DFT results

Crystal	Space group	System	Theory	Remark	Result
YSi2	I41/amd	on the lattice of USi2	r²SCAN	-	average nearest-neighbor distance 2.506 Å; avg. NN distance at the Y site (12 neighbors) 2.996 Å
rhombohedral Hf₃Zr₃PtLi	R3	-	GGA-PBEsol	without LO-TO splitting	highest-frequency Γ mode without LO–TO splitting 400 cm^-1
orthorhombic LiMgFeO₃	Imm2	+1.5% strain along the [001] axis, no transverse cell relaxation	GGA-PBEsol	doubtful: it relaxed to a cell whose proportions differ from the given one's by over 8%	hole effective mass (harmonic mean over directions) 1.547 mₑ; maximum atom-resolved spin moment 3.812 μB; strain energy 1.228 meV atom⁻¹; uniaxial stress σ (positive in tension) 3.409 GPa
triclinic silica (SiO₂)	P1	+2% [100] uniaxial strain	GGA-PBEsol	doubtful: it relaxed to a cell whose proportions differ from the given one's by over 8%	hole effective mass (harmonic mean over directions) 4.563 mₑ; strain energy 2.214 meV atom⁻¹; uniaxial stress σ (positive in tension) 2.153 GPa
orthorhombic Nb₂Ru₃IrCo₂	Pmm2	under 10 GPa	GGA-PBEsol	-	mean atomic volume 13.1 A^3/atom
tetragonal MgCdSe₂	I-42d	-	DFT-LDA	doubtful: it includes the strain energy of another functional's geometry	formation enthalpy -0.88 eV/atom
orthorhombic NaLaZr₂O₆	Pmn2₁	-	N12	-	computed minimum vertical band gap 3.621 eV
tetragonal potassium hypomanganate (K₃MnO₄)	I-42m	-	SevenNet-0+D3(BJ) (machine-learned potential)	-	mean atomic volume 18.1 A^3/atom
Ba2HfOS3	Immm	+0.5% biaxial strain in the (001) plane	SevenNet-0 (machine-learned potential)	-	mean atomic volume 24.6 A^3/atom
orthorhombic BaZn₂	Imma	-	rVV10	-	mean density of states in a window of roughly ±0.4 eV centred on EF 0.689 states/eV per atom
orthorhombic magnesium tetraboride (MgB₄)	Pnma	ε_biax = +1.2% in the (001) plane	r²SCANh	-	computed minimum vertical band gap 1.177 eV
orthorhombic Au₃AgBi₂In₂	Fmmm	-	GGA-PBEsol	-	mean density of states in a window of roughly ±0.4 eV centred on EF 0.409 states/eV per atom; energy relative to the ordered Pmmm structure -14.57 meV atom⁻¹
rhombohedral Co₄Al₃Si	R3	under +3.6% shear between [1-100] and [0001]	PET-OMat-S (machine-learned potential)	-	strain energy 3.973 meV atom⁻¹; shear stress component 3.000 GPa
cubic Fe₈Co₄PbGe₃	P-43m	-	r²SCAN	-	ρ 9.414 g/cc; average nearest-neighbor distance 2.466 Å; unit-cell edge length a 5.803 Å; avg. NN distance at the Pb site (8 neighbors) 2.604 Å
monoclinic Na₂YAsO₄	P2/m	-	DD-PBE0	-	computed minimum vertical band gap 3.371 eV
monoclinic Pd₄CuAg	C2/m	-	PET-OMAD-S (machine-learned potential)	-	Hill-averaged shear modulus GH 49.55 GPa; VRH Young's modulus 135.7 GPa; Hill-averaged Poisson ratio 0.369; longitudinal acoustic velocity (polycrystalline average) 4.561 km s⁻¹; transverse elastic wave velocity in the polycrystal 2.079 km s⁻¹; θD from the mean sound velocity 286.7 K
PtIn2GeO6	R3	+2.4% uniaxial strain along [0001]	DFT-LDA	-	mean atomic volume 11.6 A^3/atom
orthorhombic Co₃Ga	Cmcm	ferromagnetic	HISS	doubtful	mean atomic volume 12.4 A^3/atom
tetragonal ZrMn₂P₂	I4/mmm	-	RPA@r²SCAN	doubtful: it includes the strain energy of another functional's geometry	formation enthalpy -0.81 eV/atom
trigonal BeMg₂Se₂Te	P3m1	-	GGA-PBEsol	-	compression modulus 51 GPa
hexagonal BaLiBi	P6₃/mmc	under +5.4% shear between [0001] and [1-100]	HSE	-	average nearest-neighbor distance 3.120 Å; smallest first-neighbour distance of lithium 2.880 Å; maximum first-shell bond length around lithium 2.886 Å
monoclinic Ag₂CdSnSTe₃	Cc	-	GGA-PBEsol	-	transverse elastic wave velocity in the polycrystal 1.519 km s⁻¹; θD from the mean sound velocity 163.5 K
hexagonal Rh₂B₃	P6₃/mmc	-	MS-B86bl	-	mean density of states in a window of roughly ±0.2 eV centred on EF 0.432 states/eV per atom
rhombohedral KInO₂	R-3m	with the lattice vectors of AgInO₂	ωB97X	-	computed energy band gap 6.94 eV